DFT results

According to HSE06, MgZnSeS (space group P3m1) has a calculated E$_g$ (direct) of 3.05 eV, a theoretical density of 3.62 g cm⁻³ and an energy relative to the most stable decomposition products of 19 meV/atom.

According to r2SCAN, Rb$_2$Au$_3$ (space group Immm) has a plasma frequency anisotropy ω$_p$,mid/ω$_p$,max along the principal axes of 0.94, a total solar absorptance of a smooth, flat surface of 57 %, a T$_{vis}$ (daylight, 10 nm thick film) of 42 %, a plasmonic quality factor −ε$_1$/ε$_2$ at 633 nm of 0.00, a R(633 nm) of 36 % and a difference in reflectivity between polarization directions at a wavelength of 633 nm of 36 points.

According to r2SCAN, Na$_3$B$_7$O$_{12}$ (space group P-1) has a theoretical density of 2.40 g cm⁻³, an energy relative to the most stable decomposition products of -6 meV/atom and an energy of cohesion of 6.21 eV per atom. When (Na2O)0.30(B2O3)0.70 (alloy, amorphous) is measured, the density is 2.34 g/cm³ (annealed glass, batch composition, Archimedes in kerosene).

At the PBEsol level, AgCd$_7$ (space group P-6m2) shows a total magnetic moment per atom of 0.0 μB/atom.

According to r2SCAN, Cs$_3$Cu$_3$P$_2$ (space group R-3m) has a κ$_L$ along a at 300 K (BTE, r2SCAN) of 0.69 W/m·K, a lattice thermal conductivity along the b axis at 300 K (BTE, r2SCAN) of 0.69 W/m·K, a lattice thermal conductivity along the c axis at 300 K (BTE, r2SCAN) of 0.57 W/m·K, a mean free path above which phonons carry half of the heat at 300 K (Boltzmann transport, r²SCAN) of 2.9 nm, an isotopically pure average lattice thermal conductivity at 300 K (r2SCAN, BTE) of 0.65 W/m·K and a 4ph scattering rate Γ$_{4ph}$ normalised by the total rate for heat-carrying modes at 300 K (BTE with r2SCAN force constants) of 27.4 %.

At the HSE06 level, Al$_5$As$_3$Se$_2$S (space group Pmm2) shows a ΔH$_f$ of -0.8 eV per atom.

At the r2SCAN level, SrNiSi$_3$ (space group I4mm) shows a shear modulus G of 63 GPa and a Young's modulus E of 155 GPa.

According to HSE06, AgMg2InS4 (space group I-42m) has a total magnetic moment per atom of 0.0 μB/atom.

According to r²SCAN+U, NiTaO$_3$ (space group P-1) has a shear modulus G of 32 GPa and a Young's modulus E of 87 GPa.

According to r²SCAN+rVV10, Sr$_4$Al$_6$O$_{12}$Se (space group I-43m) has a bulk modulus B of 89 GPa.

According to r²SCAN+U, BaCaCu$_2$O$_4$ (space group P4/mmm) (remark: without scattering by spins) has an a-axis lattice thermal conductivity κ$_{lat}$ at 300 K (r2SCAN+U, phonon BTE) of 7.60 W/m·K, a lattice thermal conductivity along the b axis at 300 K (BTE, r2SCAN+U) of 7.60 W/m·K, a c-axis lattice thermal conductivity at 300 K from the Boltzmann transport equation with r2SCAN+U of 3.00 W/m·K, a lattice thermal conductivity along the most conductive direction at 300 K (BTE, r2SCAN+U) of 7.60 W/m·K and a κ$_l$,avg (300 K, isotopically pure, BTE, r²SCAN+U) of 6.14 W/m·K.

According to r2SCAN, the (012) Sr$_3$Mg$_7$Ga$_4$ surface (space group Immm) has a surface energy per unit area of 0.8 J/m^2.

At the r²SCAN+rVV10 level, GaSiO$_3$ (space group I4$_1$/a) shows a V/N of 15 Å³/atom.

At the PBEsol, with independent particles level, InTiN$_2$ (space group R-3m) (gap: HSE06) shows a film thickness required to reach an optical density of 3 at 193 nm of 42 nm, a 193 nm refractive index (RI) of the film of 2.10 and an optical constant k of the film at 193 nm of 2.48.

At the r2SCAN level, Ni6GaSi (space group Fm-3m) shows a bulk modulus B of 222 GPa.

According to r²SCAN+D4, BiSb (space group R3m) has a V/N of 33 Å³/atom.

At the r2SCAN level, Ca$_4$BiI$_5$ (space group C2/m) shows a phonon thermal conductivity κ$_{ph}$ in the direction where it is highest, from the Boltzmann equation with r2SCAN at 300 K of 1.59 W/m·K.

At the r²SCAN+rVV10 level, BaIn$_2$O$_4$ (space group Pnma) shows a wavenumber of the softest optical phonon of 59 cm⁻¹, a max. Gamma-point phonon frequency (incl. LO/TO splitting) of 560 cm⁻¹, a total bandwidth of hyperbolic dispersion of 150 cm⁻¹ and a lowest IR-active phonon frequency of 89 cm⁻¹.

According to r2SCAN, the (11-23) CdAl$_4$P$_4$Se surface (space group R3m) (remark: may be polar) has a surface energy per unit area of 0.9 J/m^2.

According to r2SCAN, CaCu5-type LaCu5 (space group P6/mmm) has a line resistivity at 8 nm linewidth and 300 K (square cross-section, r2SCAN with any spin-orbit coupling correction) of 19.3 micro-ohm cm, a Drude relaxation time at 300 K of 8.01 fs, a phonon-limited resistivity at 77 K from the Ziman formula (r2SCAN, including any spin-orbit correction) of 4.52 micro-ohm cm, an intraband plasma energy at the r2SCAN level of 5.14 eV, a phonon-limited TCR at 300 K (r2SCAN, including any SOC correction) of 0.348 % per K and a r2SCAN electrical resistivity anisotropy ratio (max/min, including any SOC correction) of 2.28.

According to r2SCAN, InAl2N3 (space group Cmc21) has a CBM effective mass of 0.28 m₀.

At the HSE06 level, chalcopyrite silver aluminium telluride (carriers: holes) shows a smallest eigenvalue of the HSE06 hole effective mass tensor of 0.36 m₀, a m$_h$* in the heaviest direction (HSE06) of 0.64 m₀, an assured valence-band density of states effective mass at the HSE06 level of 0.47 m₀, a p-type Fermi surface complexity factor calculated with the HSE06 hybrid functional of 0.9, an assured hole Fermi surface complexity factor (HSE06) of 0.9 and a minimum same-k energy spacing between the topmost valence band and the next near the valence band maximum in HSE06 of 0.10 eV.

At the r²SCAN+U with independent particles and r²SCAN+U's gap level, Ca$_2$V$_3$O$_8$ (space group C2/m) shows a polarization anisotropy of the absorption onset of 0.33 eV, an electronic contribution to the relative permittivity at the independent-particle level of 5.43, a linear absorption coefficient at a wavelength of 589 nm of 3.71 per μm and a theoretical maximum solar cell efficiency for a film 30 nm thick of 4.2 %.

At the r²SCAN+rVV10 level, CaPb$_3$Se$_4$ (space group Pm-3m) shows a theoretical density of 7.18 g cm⁻³, an energy relative to the most stable decomposition products of 11 meV/atom and an energy of cohesion of 3.87 eV per atom.

At the HSE06 level, AgCd3InS5 (space group P1) shows a calculated energy gap of 1.8 eV.

At the DFT (r²SCAN) level, double perovskite Ba$_2$NiMoO$_6$ (start: r²SCAN) shows an energy gap E$_g$ of the r²SCAN calculation used as input to G₀W₀ of 2.35 eV.

At the r2SCAN level, the (10-10) Ta$_2$V$_3$Si surface (space group P6$_3$/mmc) shows a workfunction of 4.4 eV.

According to r2SCAN, KAlSb$_4$ (space group Pnma) has a total magnetic moment per atom of 0.0 μB/atom.

According to r2SCAN, ErNi3Al9 (space group No. 155) has a plasma frequency anisotropy ω$_p$,mid/ω$_p$,max along the principal axes of 1, a total solar absorptance of a smooth, flat surface of 48 %, a T$_{vis}$ (daylight, 10 nm thick film) of 18 %, a plasmonic quality factor −ε$_1$/ε$_2$ at 633 nm of 0.00, a R(633 nm) of 49 % and a difference in reflectivity between polarization directions at a wavelength of 633 nm of 5 points.

According to PBEsol, HfZr$_3$ (space group P6$_3$/mmc) has a bulk modulus B of 103 GPa.

At the a fit to the RPA's screening (on r²SCAN's bands) level, Sc$_2$SeO$_6$ (space group P2$_1$2$_1$2$_1$) shows a range-separation parameter of 1.46 Å⁻¹.

At the r2SCAN level, the (11-22) MgTa$_2$N$_3$ surface (space group P6$_3$/mcm) shows a surface energy per unit area of 2.5 J/m^2.